crystal	theory	Ea from the adsorbed reactant [eV]
Cl-transfer step from adsorbed BCl2 to the Ni(111) surface, BCl2* → BCl* + Cl*	RPBE//rev-vdW-DF2	0.10